formula & space group & system & functional & remark & result \\
\hline
ordered W0.8Mo0.2 & Fmmm & +1.6% uniaxial strain parallel to [010] & EAM (force field) & - & atomic volume 16.0 Å3/atom \\
ZnSiN2 & P3m1 & - & HSE06 & - & calculated min. direct gap 2.070 eV \\
WNi3 & Pm-3m & - & rev-vdW-DF2 & - & atomic volume 11.9 Å3/atom \\
LiScAuTl & F-43m & - & PBEsol & - & arithmetic mean of the Voigt and Reuss shear moduli 41.55 GPa; isotropic Young's modulus in the Voigt–Reuss–Hill (VRH) scheme 107.7 GPa; C11 111.1 GPa; C12 76.60 GPa; C44 73.76 GPa \\
Na2YBiO4 & P2/m & - & rev-vdW-DF2 & - & enthalpy of formation -2.25 eV per atom \\
HfTa2TiN2 & Pm & - & r2SCAN & - & mean distance d_avg of the 3 nearest atoms from the Ta site 2.169 angstrom \\
MgMn2Zn4O7 & R3m & - & PBEsol & not the ground state & atomic volume 12.1 Å3/atom \\
MgCrBr6 & R-3 & - & r2SCAN & - & lowest zone-centre optic mode frequency (negative when imaginary) 68.03 cm-1 \\